compound & space group & case & theory & remark & result \\
\hline
a-In-Ga-O (cation ratio In:Ga = 1:1) & - & O atom (bonded to 5 In at 2.21 to 2.55 Å), quenched structure 5, no defects & HSE06 on r2SCAN geometries & such values missed their lab check; a learned potential made the glass & electric quadrupole coupling constant C_Q of the O-17 nucleus 1.89 MHz \\
MoI$_4$ on N(CH$_3$)$_2$-precovered (4.0 nm⁻²) Si-terminated tetragonal MoSi$_2$(112) & - & 1.24 nm² surface supercell & r2SCAN+rVV10//rev-vdW-DF2 & the same calculation in rev-vdW-DF2 missed its lab check on clean surfaces; it may split as it lands; an adsorbed state may be short-lived; it binds differently on the clean surface & ΔE$_{ads}$ relative to the clean surface (positive = weaker adsorption) 2.73 eV \\
N$_2$H$_4$ adsorbed on a Ru(0001) slab already carrying 3.1 Me-amd per nm² & - & 1.59 nm² cell, Me-amd: N,N'-dimethylacetamidinate & rev-vdW-DF2 & - & minimum adsorbate–surface N–Ru distance 2.16 angstrom; length of the longest N-H bond within the adsorbed species 1.04 angstrom; nitrogen–nitrogen bond length in the adsorbate 1.47 angstrom \\
substitutional N on an O site near the amorphous HfO$_2$/amorphous InGaZn$_4$O$_7$ interface & - & layer: amorphous InGaZn$_4$O$_7$, distance from interface 2: 1.9 Å, bonded atoms: 1 Ga + 1 In + 2 Zn & HSE06 hybrid DFT & one site in one model; a metastable level; the glass itself may hold the carrier; a nearby site is lower; a lower state of another sort isn't counted; includes a wider rearrangement of the stack; not converged with the cell's size; this method missed its lab check; includes rebonding & Franck–Condon (vertical) transition level from charge +5 to +4, above E$_v$ of a-InGaZn$_4$O$_7$ 2.87 eV; Franck-Condon relaxation energy in charge state +4 after the vertical transition from +5 0.73 eV; ΔQ between the relaxed geometries of charge states +5 and +4 24.1 amu^½ Å \\
pristine monoclinic HfO$_2$($\bar{1}$11) & - & ligand transfer O* + TaF5 → O-TaF4* + F*, which hands F to a top Hf atom (originally bonded to 6 O), surface unit cell of 1.31 nm² & rev-vdW-DF2//r2SCAN+rVV10 & not checked against measurements & pre-reaction adsorption energy, negative for a bound state -3.01 eV; ΔE from the separated reactants to the product -2.76 eV \\
LiF(100) & - & ligand transfer F* + Ga(NMe2)3 → NMe2* + GaF(NMe2)2, which hands NMe2 to a top Li atom (originally bonded to 5 F), 1.18 nm² cell & r2SCAN+rVV10 & the product has a lower form & product-state length of the new N-Li bond 2.01 angstrom \\
alpha-quartz silicon dioxide & #154 & complex formed by a sulfur substitutional on oxygen and a boron substitutional on silicon (S$_\text{O}$–B$_\text{Si}$), charge 0, spin 1/2, about C1 symmetry, nucleus: O with 2 Si at 1.61 to 1.62 Å, 2.96 Å from the atom with the most spin & HSE06 hybrid DFT & - & principal component of A(¹⁷O) with the smallest absolute value 1.72 MHz; ¹⁷O HFC principal value A$_{ii}$ (second largest in magnitude) 1.77 MHz; ¹⁷O A-tensor eigenvalue of largest magnitude -8.71 MHz; core correction A$_{1c}$ to the ¹⁷O Fermi-contact hyperfine coupling 2.62 MHz \\
gaseous MnCp(CO)(CNMe) & - & name: carbonyl(cyclopentadienyl)(methyl isocyanide)manganese & ωB97M-V without VV10//ωB97X-D3(BJ) & a ground state's spin is unsure & permanent electric dipole moment 5.71 D \\
Ru at the Ir(111)/TaN(0001) coincidence interface with Ta-terminated WC-type TaN & - & solute coverage 1 atom per 1.02 nm², 16:13 coincidence cell, 13.9° rotation, TaN strained 2.7% and 2.7% & DFT (PBEsol) & the same calculation in r2SCAN missed its lab check; an idealized interface, with no sites tried inside the TaN; the conductor would break within itself first & ΔW$_{sep}$ per solute atom (Rice-Wang), solute on the Ir fracture surface, negative for embrittlement -0.12 eV \\
amorphous In-Ga-Zn oxide (In:Ga:Zn = 1:4:1) & - & O atom (neighbours Ga at 1.81 Å (which has 4 O), Ga at 1.92 Å (6 O), Ga at 1.94 Å (5 O)), defect-free, quenched sample 4 & r2SCAN ΔSCF & not checked against measurements; a learned potential made the glass & ΔE$_B$(O 1s) with respect to the pristine-film O average 0.15 eV \\
freestanding (100)-oriented antipolar Pbca Hf$_{0.5}$Zr$_{0.5}$O$_2$ thin film with a thickness of 6 cation layers & - & indices based on a 10.0 × 5.2 × 5.1 Å unit cell, alternating Hf/Zr layers, 1 substitution(s) of 2 Cl for one O per 27 Å² on each side & one-shot HSE06 on r2SCAN+rVV10 orbitals and geometries & not checked against measurements & surface energy (mean of both faces, relative to the crystal and free HCl and H2O at 0 K) 1.05 J/m²; E$_{form}$ referenced to monoclinic P21/c bulk and free molecular HCl and H$_2$O at 0 K 343.8 meV per cation; energy of the parent bulk crystal relative to the bulk monoclinic (P21/c) phase 54.8 meV per cation \\
amorphous In2O3 & - & O atom (bonded to 3 In; to 4 In without the defect; 1.52 Å from the defect) at an O vacancy (charge +2; the missing O was bonded to 4 In; nearest metals In at 2.4 Å, In at 2.4 Å, In at 2.4 Å, In at 2.5 Å and In at 3.1 Å) & LAK on r2SCAN geometries & such values missed their lab check; a learned potential made the glass & electric quadrupole coupling constant C_Q of the O-17 nucleus 3.04 MHz \\
splitting of surface-bound AlH(CH$_3$)$_2$ into adsorbed Al(CH$_3$)$_2$ and one hydrogen adatom on the aluminum-terminated (100) face of RuAl precovered with 16.7 oxygen atoms per square nanometer & - & 1.07 nm² surface supercell & harmonic transition-state theory on optB88-vdW//rev-vdW-DF2 & the same calculation in rev-vdW-DF2 missed its lab check on clean surfaces' barriers; the surface itself rearranges; the layer rearranges into a lower form than its reference; an adsorbed state may be short-lived; the layer has a lower arrangement that the search missed; only an estimate, as no saddle converged; may be too fast, as any rise to the separated fragments isn't counted & log10 k$_b$ (s⁻¹ per site, unit coverages) at 300 °C -3.3 \\
C substituting for O, with H added, near the a-HfO$_2$/a-In$_3$GaZn$_2$O$_8$ interface & - & 0.5 Å into the a-In$_3$GaZn$_2$O$_8$ from interface 1 & HISS & one site in one model; shallow levels aren't counted; the passivant doesn't stay bonded at the defect; the defect moves or rebonds away from this site; includes a wider rearrangement of the stack & thermodynamically stable charge state with E$_F$ at the valence band maximum of amorphous In$_3$GaZn$_2$O$_8$ 7 e; stable charge state with the Fermi level at the conduction band minimum of a-In$_3$GaZn$_2$O$_8$ -1 e \\
monoclinic zirconium oxide & #14 & arsenic substitutional on oxygen (As$_\text{O}$), 3-fold Zr-coordinated O site, mean distance 2.09 Å, total magnetic moment 0 μB for q = +3 and 1 μB for q = +2, metastable configuration for q = +3 & HISS & it has rearranged away from the named sites; one charge is never the lowest (negative U) & mass-weighted atomic displacement between the relaxed +3 and +2 charge states 4.96 amu^½ Å; maximum atomic displacement between charge states +3 and +2 0.54 angstrom \\
gaseous InH2Cl & - & name: chlorodihydridoindium & G0W0@ωB97X-D3(BJ)//ωB97X-D3(BJ) & - & binding energy of occupied level 1 counted down from the HOMO, degenerate levels counted once 10.8 eV \\